Simulation summary

1. SnNi5 (space group Cmmm), (001) biaxial strain, ε = +3%: WC density of states within about 0.2 eV of the Fermi energy 1.457 states/eV per atom
2. HfSn3S4Se2Te2 (space group Cm), -1.6% biaxial strain in the (001) plane: r²SCAN+D3(BJ) first-shell Sn bond distance (max.) 2.893 angstrom, strain perpendicular to the (001) plane 0.853 %
3. Cd2SnPb3S6 (space group P-3m1): HSE06 calculated bandgap 1.0 eV
4. Hf6GeAs2 (space group P-62m), P-62m order with 50% unlike pairs: HSE06 calculated bandgap 0.0 eV